Calculated properties

crystal; symmetry; functional; remark; result
CoAgCu; P3m1; DFT (PBE); not the ground state; net moment 0.52 μB/atom
SnSi2O6; C222; DFT (PBE); -; volume 16.6 Å³/atom
In2Ga2AlN5; R3m; DFT (PBEsol); -; "density 6.054 g/cm³; mean distance to the nearest neighbour 1.960 Å; lattice constant a 3.296 Å; lattice constant c 40.77 Å; mean distance from the N site to its 4 nearest neighbours 2.028 Å"
Cd3HgZn2Se6; P3m1; PET-MAD-S 1.6+D3(BJ) (machine-learned potential); -; "shear modulus (Hill average) 17.39 GPa; Young's modulus (Hill average) 47.03 GPa; elastic constant C11 74.18 GPa; elastic constant C12 40.80 GPa; elastic constant C13 38.18 GPa; elastic constant C33 97.56 GPa"